Formula; Space group; System; Method; Result
rhombohedral ordered Sr0.5Ca0.5Br; R-3m; uniaxial [1-100] strain of -1.5%; DFT (r2SCAN); "density of states within about 0.2 eV of the Fermi energy 0.565 states/eV per atom; mean magnitude of the group velocity on the Fermi surface 3.153 10⁵ m/s; strain energy per atom 0.398 meV atom⁻¹; uniaxial stress σ (positive in tension) -0.242 GPa"
RuAl; Pmmn; -; AM05; "density of states within about 0.2 eV of the Fermi energy 1.035 states/eV per atom; mean magnitude of the group velocity on the Fermi surface 3.226 10⁵ m/s"
monoclinic RhTeS2; C2/m; -; DFT (LDA); "density of states within about 0.2 eV of the Fermi energy 0.297 states/eV per atom; mean magnitude of the group velocity on the Fermi surface 6.110 10⁵ m/s"
trigonal AuCuCoSn; P3m1; at 15 gigapascals; HSEsol; "density of states within about 0.2 eV of the Fermi energy 0.260 states/eV per atom; mean magnitude of the group velocity on the Fermi surface 6.670 10⁵ m/s"
Au5GeSb; P4/mmm; -; hybrid DFT (HSE06); density of states within about 0.2 eV of the Fermi energy 0.239 states/eV per atom
tetragonal Ni5SiAs; P4/mmm; -; BEEF-vdW; density of states within about 0.2 eV of the Fermi energy 0.604 states/eV per atom
tetragonal Au2AgAl; P4/mmm; -; optB88-vdW; density of states within about 0.2 eV of the Fermi energy 0.260 states/eV per atom
Ti4AuAg; Cmmm; -; WC; density of states within about 0.2 eV of the Fermi energy 0.634 states/eV per atom
orthorhombic Cd2PbZnSTe3; Amm2; constrained to the Cd2HgZnSTe3 lattice; mTASK; density of states within about 0.2 eV of the Fermi energy 0.170 states/eV per atom
YTiInGa; F-43m; on the lattice of YScInGa; DFT-PBEsol; "density of states within about 0.2 eV of the Fermi energy 1.165 states/eV per atom; mean magnitude of the group velocity on the Fermi surface 2.469 10⁵ m/s; spin polarization near the Fermi level 49.82 %; maximum spin magnetic moment on a single atom 0.959 Bohr magnetons"
monoclinic In2BNSb2; Cm; -; DFT-PBEsol; density of states within about 0.2 eV of the Fermi energy 0.224 states/eV per atom
tetragonal ZrMo5; P4/mmm; -; DFT (r2SCAN); "density of states within about 0.2 eV of the Fermi energy 0.545 states/eV per atom; modulus of rigidity (Hill average) 96.96 GPa; aggregate Young's modulus Y (VRH) 253.9 GPa; c11 413.1 GPa; c12 136.1 GPa; c13 135.5 GPa"
tetragonal ZrTi2InB; P4/mmm; -; DFT-PBEsol; "density of states within about 0.2 eV of the Fermi energy 0.716 states/eV per atom; modulus of rigidity (Hill average) 91.33 GPa; aggregate Young's modulus Y (VRH) 221.9 GPa; c11 287.1 GPa; c12 59.98 GPa; c13 42.30 GPa"
orthorhombic Ti2VGe6; C222; -; DFT-PBEsol; "density of states within about 0.2 eV of the Fermi energy 0.396 states/eV per atom; modulus of rigidity (Hill average) 106.0 GPa; aggregate Young's modulus Y (VRH) 252.0 GPa; VRH Poisson's ratio 0.189; longitudinal acoustic velocity (polycrystalline average) 6.215 km/s; polycrystalline transverse sound velocity 3.850 km/s"
tetragonal ordered HgS0.5Se0.5; I41/amd; at 2 gigapascals; hybrid DFT (HSE06); density of states within about 0.2 eV of the Fermi energy 0.363 states/eV per atom
trigonal Ti3STe5; P3m1; -; rVV10; "density of states within about 0.2 eV of the Fermi energy 0.533 states/eV per atom; modulus of rigidity (Hill average) 18.28 GPa; aggregate Young's modulus Y (VRH) 46.14 GPa; c11 81.99 GPa; c12 23.22 GPa; c13 16.75 GPa"